First-principles data

According to PET-MAD-S 1.6 (machine-learned potential), CaCH₂O₃Cl (space group No. 12) ((001) plane strained biaxially by +1%) has an energy relative to the unstrained cell of 0.948 meV/atom and a mean in-plane stress, positive in tension of 1.282 GPa.

At the PET-MAD-S 1.6 (machine-learned potential) level, Hf₄CN₃ (space group No. 65) ([100] axis strained uniaxially by +1.5%) shows an energy relative to the unstrained cell of 2.591 meV/atom and a uniaxial stress, positive in tension of 4.756 GPa.

According to CHGNet 0.3.0 (machine-learned potential), Pt₃Pd (space group No. 65) (+1% uniaxial deformation along [100], cell otherwise fixed) has an energy relative to the unstrained cell of 1.333 meV/atom and a uniaxial stress, positive in tension of 2.576 GPa.

At the SevenNet-0 (machine-learned potential) level, ordered CuGa₀.₅Al₀.₅O₂ (space group No. 164) ([112̄0] axis strained uniaxially by +0.5%) shows an energy relative to the unstrained cell of 0.164 meV/atom and a uniaxial stress, positive in tension of 0.966 GPa.

According to r2SCAN+rVV10, MoO₃-II (space group No. 11) ([010] axis strained uniaxially by +0.8%) has an energy relative to the unstrained cell of 0.591 meV/atom and a uniaxial stress, positive in tension of 1.941 GPa.

According to Stillinger-Weber (force field), HgZn3Se2Te2 (space group P3m1) (+1.5% biaxial strain in the (0001) plane) has an energy relative to the unstrained cell of 3.898 meV/atom and a mean in-plane stress, positive in tension of 1.503 GPa.

According to rev-vdW-DF2, Sc₂Ge₂Te₅ (space group No. 164) ([11̄00] axis strained uniaxially by -4.5%) has an energy relative to the unstrained cell of 12.65 meV/atom and a uniaxial stress, positive in tension of -3.089 GPa.

According to DFT-PBEsol, ordered In₀.₄Ga₀.₆N (space group No. 160) ((0001) plane strained biaxially by -2.4%) has an energy relative to the unstrained cell of 16.46 meV/atom and a mean in-plane stress, positive in tension of -8.591 GPa.

At the PET-OMAD-S (machine-learned potential) level, RuPtNi₂Al₈ (space group No. 5) ([010]–[100] shear strain: +3.38%) shows an energy relative to the unstrained cell of 2.803 meV/atom and a shear stress of 1.760 GPa.

At the PET-OMAD-S (machine-learned potential) level, wurtzite Si₀.₅Ge₀.₅ (space group No. 186) ([112̄0] axis strained uniaxially by +1.2%) shows an energy relative to the unstrained cell of 1.071 meV/atom and a uniaxial stress, positive in tension of 1.360 GPa.

According to MACE-MPA-0 (machine-learned potential), ordered Hg₀.₂₅Zn₀.₇₅S₀.₇₅Te₀.₂₅ (space group No. 8) ([001] axis strained uniaxially by -1.5%) has an energy relative to the unstrained cell of 0.830 meV/atom and a uniaxial stress, positive in tension of -0.745 GPa.

According to rev-vdW-DF2, anatase TiO2 (space group I41/amd) (-2.25% uniaxial strain along [001]) has an energy relative to the unstrained cell of 2.243 meV/atom and a uniaxial stress, positive in tension of -2.766 GPa.

According to DFT (LDA), rock-salt ScN (space group Fm-3m) (+1.5% biaxial strain in the (001) plane) has an energy relative to the unstrained cell of 7.227 meV/atom and a mean in-plane stress, positive in tension of 6.853 GPa.

At the PET-OMAD-S (machine-learned potential) level, Y₂In₂AlN₅ (space group No. 166) ((0001) biaxial strain, ε∥ = +3%, ε⊥ = 0) shows an energy relative to the unstrained cell of 28.05 meV/atom and a mean in-plane stress, positive in tension of 11.44 GPa.

According to PET-OMat-S (machine-learned potential), Ta₂NbGe₆ (space group No. 21) ((010) biaxial strain, ε∥ = +3%, ε⊥ = 0) has an energy relative to the unstrained cell of 32.23 meV/atom and a mean in-plane stress, positive in tension of 9.700 GPa.

According to DFT (LDA), ordered Mg₀.₂₅Cd₀.₂₅Zn₀.₅Te (space group No. 8) ((001) plane strained biaxially by +0.75%) has an energy relative to the unstrained cell of 0.684 meV/atom and a mean in-plane stress, positive in tension of 0.488 GPa.

At the DFT-PBE level, alpha-Si₃N₄ ((0001) plane strained biaxially by -1.2%) shows an energy relative to the unstrained cell of 4.699 meV/atom and a mean in-plane stress, positive in tension of -5.752 GPa.

At the DFT (LDA) level, Mo₃InSe₃ (space group No. 176) ([112̄0] axis strained uniaxially by +3%) shows an energy relative to the unstrained cell of 1.897 meV/atom and a uniaxial stress, positive in tension of 0.933 GPa.

At the PBE+D3(BJ) level, cubic perovskite CsHgF₃ ((001) plane strained biaxially by +1%) shows an energy relative to the unstrained cell of 1.484 meV/atom and a mean in-plane stress, positive in tension of 1.174 GPa.

At the PET-OMAD-S (machine-learned potential) level, Ge3Si8C (space group Cm) (-4.5% uniaxial strain along [100]) shows an energy relative to the unstrained cell of 10.60 meV/atom and a uniaxial stress, positive in tension of -3.689 GPa.

According to PET-OMAD-S (machine-learned potential), TiVGe2Si2 (space group F222) (+1.6% uniaxial strain along [100]) has an energy relative to the unstrained cell of 2.869 meV/atom and a uniaxial stress, positive in tension of 3.993 GPa.

At the MACE-MPA-0 (machine-learned potential) level, ordered Mg₀.₅Zn₀.₅O (space group No. 156) ((0001) plane strained biaxially by +0.8%) shows an energy relative to the unstrained cell of 1.054 meV/atom and a mean in-plane stress, positive in tension of 1.640 GPa.

At the MACE-MPA-0 (machine-learned potential) level, ordered Hf₀.₅Ti₀.₅N (space group No. 187) ([112̄0]–[11̄00] shear strain: +1.5%) shows an energy relative to the unstrained cell of 1.291 meV/atom and a shear stress of 2.597 GPa.

At the GFN1-xTB (tight binding) level, InGa₂P₃ (space group No. 119) ((110) plane strained biaxially by +1.5%) shows an energy relative to the unstrained cell of 3.337 meV/atom and a mean in-plane stress, positive in tension of 1.488 GPa.

According to SevenNet-l3i5+D3(BJ) (machine-learned potential), ordered MoSe₁.₅Te₀.₅ (space group No. 156) ([112̄0] axis strained uniaxially by +2.4%) has an energy relative to the unstrained cell of 3.333 meV/atom and a uniaxial stress, positive in tension of 2.088 GPa.

At the PET-OMat-S (machine-learned potential) level, Pt4GeSi3 (space group Pm) (+2.4% uniaxial strain along [100], other dimensions held) shows an energy relative to the unstrained cell of 5.350 meV/atom and a uniaxial stress, positive in tension of 4.328 GPa.

According to DFT-PBE, Fe₃C₂ (space group No. 139) ((001) plane strained biaxially by +1.5%) (remark: doubtful) has an energy relative to the unstrained cell of 5.857 meV/atom.

At the PBE+D3(BJ) level, zinc-blende InAs (space group No. 216) ((110) plane strained biaxially by +3%) shows an energy relative to the unstrained cell of 15.88 meV/atom and a mean in-plane stress, positive in tension of 2.929 GPa.

At the rev-vdW-DF2 level, Si₂O₃H₂ (space group No. 148) (+2.4% uniaxial deformation along [0001], cell otherwise fixed) shows an energy relative to the unstrained cell of 0.056 meV/atom and a uniaxial stress, positive in tension of 0.390 GPa.

At the rigid-ion Morse (force field) level, Ba₂TiSnO₆ (space group No. 123) ((110) plane strained biaxially by -2%) shows an energy relative to the unstrained cell of 11.49 meV/atom and a mean in-plane stress, positive in tension of -7.056 GPa.

At the PET-OMat-S (machine-learned potential) level, MnFe₂CoNi₈ (space group No. 25) ((010) biaxial strain, ε∥ = +1.6%, ε⊥ = 0) shows an energy relative to the unstrained cell of 6.710 meV/atom and a mean in-plane stress, positive in tension of 5.879 GPa.

At the PET-OMat-S (machine-learned potential) level, NaCrO₂ (space group No. 12) ((001) plane strained biaxially by -1.5%) (remark: doubtful) shows an energy relative to the unstrained cell of 4.842 meV/atom and a mean in-plane stress, positive in tension of -4.882 GPa.